DFT results

We ran r2SCAN+rVV10//rev-vdW-DF2 on SiH3Cl adsorbed on Si-terminated C54-TiSi2(111) precovered with 8.8 Si per nm² (1.36 nm² cell) (remark: the same calculation in rev-vdW-DF2 missed its lab check on clean surfaces) and found that its adsorption energy, with more negative values meaning stronger binding is -0.31 eV.
When SiMe4 adsorbed on amorphous SiO2 with 4.1 Si-CH3 per nm² (associative (non-dissociative) adsorption at 0.69 nm⁻²) is calculated with HSE06-D3//r2SCAN+rVV10 (remark: not checked against measurements; one small patch, and a learned potential made the glass), the E_ad (negative values indicate attraction to the surface) is -0.48 eV.
When CH3CH2CH3* on tetragonal MoSi2(110) (Mo/Si termination) is calculated with rev-vdW-DF2 (remark: this method missed its lab check), the adsorption energy, with more negative values meaning stronger binding is -0.49 eV and the E_form using CH4 gas and H2 gas as references is 0.84 eV.
When adsorbed C2H2 on a fluorinated α-Al2O3 (0001) surface carrying 15.3 bridging F atoms per nm² (associative (non-dissociative) adsorption at 0.73 nm⁻²) is calculated with RPBE-D3//r2SCAN+rVV10 (remark: not checked against measurements), the E_ad (negative values indicate attraction to the surface) is -0.15 eV.
We ran RPBE//rev-vdW-DF2 on SiH4(ads) on CoSi2(111) (Si-term., 3.6 CO/nm² preadsorbed) (cell cross-section 1.12 nm^2) (remark: the same calculation in rev-vdW-DF2 missed its lab check on clean surfaces) and found that its adsorption energy, with more negative values meaning stronger binding is 0.12 eV and its change in adsorption energy relative to the clean surface (positive = weaker binding) is 0.02 eV.
We ran RPBE//rev-vdW-DF2 on the CH3C(CH2)CH3 adsorbate on Ru(10-15) (remark: the same calculation in rev-vdW-DF2 missed its lab check) and found that its adsorption energy, with more negative values meaning stronger binding is -0.70 eV and its E_form using CH4 gas and H2 gas as references is 2.98 eV.
We ran rev-vdW-DF2 on SiH2(NHtBu)2 adsorbed on bare Mo(110) (coverage 0.65 per nm², intact) (remark: the same calculation in r2SCAN+rVV10 missed its lab check; at best metastable, as a reacted form is lower in r2SCAN+rVV10) and found that its E_ad (negative values indicate attraction to the surface) is -3.38 eV.
We ran vdW-DF2 on EtNH2 adsorbed on bare W(110) (associative (non-dissociative) adsorption at 0.88 nm⁻²) (remark: the same calculation in r2SCAN+rVV10 missed its lab check) and found that its E_ad (negative values indicate attraction to the surface) is -1.11 eV.
When SiMe4 adsorbed on hydroxylated hexagonal La2O3(0001), with 10.0 OH per nm² (associative (non-dissociative) adsorption at 0.83 nm⁻²) is calculated with RPBE-D3//r2SCAN+rVV10 (remark: not checked against measurements; one of several forms of this termination; the surface is metastable, as it has a lower form), the E_ad (negative values indicate attraction to the surface) is -0.58 eV.
We ran rev-vdW-DF2//r2SCAN+rVV10 on AlEt3 adsorbed on a free monolayer of h-BN (associative (non-dissociative) adsorption at 0.74 nm⁻²) (remark: not checked against measurements; counts from the monomer, though the vapour can be largely dimers) and found that its E_ad (negative values indicate attraction to the surface) is -0.66 eV.
When EtOH adsorbed on hydroxylated monoclinic HfO2(-111), with 2.3 terminal OH and 2.3 bridging OH per nm² (coverage 0.76 per nm², intact) is calculated with HSE06-D3//r2SCAN+rVV10 (remark: not checked against measurements), the E_ad (negative values indicate attraction to the surface) is -1.44 eV.
When atomic F on Cl/Ge(111) with a single Cl bonded to each top Ge atom (surface concentration 0.80E14 cm-2) is calculated with RPBE-D3//r2SCAN+rVV10 (remark: not checked against measurements; the gap nearly closes, so it's sensitive to the cell and method), the E_ad (negative values indicate attraction to the surface) is -2.44 eV and the adsorption energy relative to ½ F2 is -1.46 eV.
When MoO2Cl2 adsorbed on TiN(111), with a full layer of NH in the places of the next N (coverage 1.08 per nm², intact) is calculated with r2SCAN+rVV10 (remark: not checked against measurements; an idealized termination), the E_ad (negative values indicate attraction to the surface) is -1.15 eV.
We ran vdW-DF2 on RuO4 adsorbed on bare RuO2(110) (coverage 0.85 per nm², intact) (remark: the same calculation in r2SCAN+rVV10 missed its lab check) and found that its E_ad (negative values indicate attraction to the surface) is -2.18 eV.
We ran r2SCAN+rVV10 on NMe3 adsorbed on Si(100)-(2×1), with one OH and one H on each dimer, and every OH on the same side of the row (associative (non-dissociative) adsorption at 0.85 nm⁻²) (remark: not checked against measurements) and found that its E_ad (negative values indicate attraction to the surface) is -0.75 eV.
We ran HSE06-D3//r2SCAN+rVV10 on H2S on the (0001) face of β-Si3N4 with surface densities of 6.0 nm⁻² F and 6.0 nm⁻² NH (associative (non-dissociative) adsorption at 0.67 nm⁻²) (remark: not checked against measurements) and found that its E_ad (negative values indicate attraction to the surface) is -0.33 eV.
We ran optB88-vdW//rev-vdW-DF2 on the C2H4 adsorbate on the aluminum-terminated (100) face of RuAl already covered by 9.3 additional aluminum atoms per square nanometer (cell cross-section 1.07 nm^2) (remark: the same calculation in rev-vdW-DF2 missed its lab check on clean surfaces) and found that its adsorption energy, with more negative values meaning stronger binding is -0.99 eV and its change in adsorption energy relative to the clean surface (positive = weaker binding) is 0.02 eV.
When adsorbed Cl atom on the bare (111) surface of palladium (surface concentration 0.95E14 cm-2) is calculated with rev-vdW-DF2 (remark: the same calculation in r2SCAN+rVV10 missed its lab check), the E_ad (negative values indicate attraction to the surface) is -3.26 eV and the adsorption energy relative to ½ Cl2 is -1.84 eV.
We ran optB88-vdW//rev-vdW-DF2 on CH3OH adsorption on Ni-terminated δ-Ni2Si(100), axes ordered b < a < c (remark: the same calculation in rev-vdW-DF2 missed its lab check) and found that its adsorption energy, with more negative values meaning stronger binding is -0.86 eV and its formation energy referenced to gas-phase CH4, H2O and H2 is 0.29 eV.
When atomic Br surface species on the Si-terminated (10-12) face of TaSi2 is calculated with optB88-vdW//rev-vdW-DF2 (remark: the same calculation in rev-vdW-DF2 missed its lab check), the adsorption energy, with more negative values meaning stronger binding is -3.12 eV and the E_form using HBr gas and H2 gas as references is -1.49 eV.
We ran optB88-vdW//rev-vdW-DF2 on SiO adsorbed on Al/Ni-terminated NiAl(110) (remark: the same calculation in rev-vdW-DF2 missed its lab check) and found that its adsorption energy, with more negative values meaning stronger binding is -2.19 eV and its formation energy referenced to gas-phase H2O, SiH4 and H2 is -0.96 eV.
We ran r2SCAN+rVV10 on atomic O adsorbed on fluorinated monoclinic ZrO2(001), with 7.5 bridging F per nm² (surface concentration 0.93E14 cm-2) (remark: not checked against measurements) and found that its E_ad (negative values indicate attraction to the surface) is -2.09 eV and its adsorption energy relative to ½ O2 is 0.74 eV.
We ran HSE06-D3//r2SCAN+rVV10 on MgCp2 adsorbed on amorphous InGaZnO4 with 6.9 OH per nm² (associative (non-dissociative) adsorption at 0.86 nm⁻²) (remark: not checked against measurements; partly dissociated, with a bond stretched by over 18%; one small patch, and a learned potential made the glass; the surface is metastable, as it has a lower form; a bond of the surface opens) and found that its E_ad (negative values indicate attraction to the surface) is -2.21 eV.
When C2H2 adsorbed on Ir(111) precovered with 23.3 B per nm² (1.03 nm² cell) is calculated with optB88-vdW//rev-vdW-DF2 (remark: the same calculation in rev-vdW-DF2 missed its lab check on clean surfaces; the surface itself rearranges; the layer rearranges into a higher form than its reference, and a lower one may exist; the search may have missed a lower arrangement of the layer), the adsorption energy, with more negative values meaning stronger binding is -3.89 eV and the change in adsorption energy relative to the clean surface (positive = weaker binding) is -1.00 eV.
When BH3(ads) on B-precovered Rh(111) with an B areal density of 23.8 × 10^14 cm⁻² (cell cross-section 1.01 nm^2) is calculated with r2SCAN+rVV10//rev-vdW-DF2 (remark: the same calculation in rev-vdW-DF2 missed its lab check on clean surfaces; the surface itself rearranges; the layer rearranges into a lower form than its reference; an adsorbed state may be short-lived; the layer has a lower arrangement that the search missed; the slab's lower magnetic state isn't used), the adsorption energy, with more negative values meaning stronger binding is -2.26 eV and the change in adsorption energy relative to the clean surface (positive = weaker binding) is 0.78 eV.
We ran rev-vdW-DF2 on NbCp(CO)4 adsorbed on Si-terminated NbSi2(10-12) precovered with 15.6 Nb per nm² (cell cross-section 2.05 nm^2) (remark: this method missed its lab check on clean surfaces; the surface itself rearranges; it may split as it lands) and found that its adsorption energy, with more negative values meaning stronger binding is -9.05 eV.
We ran r2SCAN+rVV10 on EtOH adsorbed on Si0.5Ge0.5(100), with OH on each dimer's Si and H on its Ge, on alternate sides of the row (coverage 0.82 per nm², intact) (remark: not checked against measurements; one random arrangement of the alloy) and found that its E_ad (negative values indicate attraction to the surface) is -0.75 eV.
We ran r2SCAN+rVV10//rev-vdW-DF2 on CH3OH on Ni/Si-terminated NiSi(111) (remark: the same calculation in rev-vdW-DF2 missed its lab check) and found that its adsorption energy, with more negative values meaning stronger binding is -1.04 eV and its formation energy referenced to gas-phase CH4, H2O and H2 is 0.24 eV.
We ran rev-vdW-DF2//r2SCAN+rVV10 on atomic H adsorbed on bare tetragonal SrTiO3(001), TiO2-ended (surface concentration 0.83E14 cm-2) (remark: not checked against measurements; a self-trapped state could be lower; the gap nearly closes, so it's sensitive to the cell and method; the real surface's reconstruction is left out) and found that its E_ad (negative values indicate attraction to the surface) is -2.84 eV and its adsorption energy relative to ½ H2 is -0.41 eV.
When NH3 adsorbed on hydroxylated MgO(111), with 13.1 bridging OH per nm² (coverage 1.09 per nm², intact) is calculated with HSE06-D3//r2SCAN+rVV10 (remark: not checked against measurements), the E_ad (negative values indicate attraction to the surface) is -0.29 eV.